{"formula": "bixbyite In2O3", "sg": "Ia-3", "case": "Ga on In's site next to Zn on In's site, charge 0, spin 1/2, on the In site with 6 O at a mean 2.18 Å and the In site with 6 O at a mean 2.19 Å, about C1 symmetry, nucleus: In with 6 O at 2.13 to 2.21 Å, 2.21 Å from the atom with the most spin", "xc": "PBEsol on HSE06 geometries", "remark": "a lower, rearranged state exists", "quadrupole coupling eQVzz/h of ¹¹⁵In [MHz]": -122, "net spin on the atom (in its Voronoi cell) [electrons]": -0.006}
{"formula": "monoclinic IGZO", "sg": "P2/m, no. 10", "case": "tungsten substitutional on indium adjacent to a zinc-site vacancy, Ga and Zn ordered in rows, charge 0, spin 1/2, on the In site with 6 O at a mean 2.19 Å, about C1 symmetry, nucleus: In with 6 O at 2.14 to 2.24 Å, 3.34 Å from the atom with the most spin", "xc": "PBEsol on HSE06 geometries", "remark": "sensitive to the k-mesh", "quadrupole coupling eQVzz/h of ¹¹⁵In [MHz]": 190, "net spin on the atom (in its Voronoi cell) [electrons]": 0.011}
{"formula": "β-gallium oxide", "case": "indium substitutional on gallium adjacent to a magnesium substitutional on gallium, charge +1, spin 1, on the Ga site with 6 O at a mean 2.00 Å and the Ga site with 6 O at a mean 2.00 Å, about C1 symmetry, nucleus: In with 6 O at 2.07 to 2.20 Å, part of the defect, 3.66 Å from the atom with the most spin", "xc": "DD-PBE0 on HSE06 geometries", "quadrupole coupling eQVzz/h of ¹¹⁵In [MHz]": 117, "net spin on the atom (in its Voronoi cell) [electrons]": 0.000}